Calculated properties

Al₆GaN₃P₄ (space group R3m, No. 160), neutral phosphorus-on-nitrogen antisite (P_N) (next to 3 Al and 1 Ga), vs. pure elements, 42 atoms/cell by r2SCAN+D3(BJ) -> formation energy -0.1 eV